| compound | case | functional | Sr-C distance (center to ligand) [Å] | Cp-Sr-Cp angle [degrees] |
|---|---|---|---|---|
| gaseous SrCp2 | name: bis(cyclopentadienyl)strontium | ωB97X-D3(BJ) | 2.773 | 178 |